Calculated properties

Formula & Symmetry & Method & Remark & Average distance from the Cl site to the atoms in its nearest-neighbour shell [Å] \\
\hline
AuAgCl6 & P312 & DFT-r2SCAN & doubtful & 2.379 \\
Cs2CuAuCl6 & I4/mmm & DFT-HSE06 & doubtful: two programs disagree under PBEsol & 2.254 \\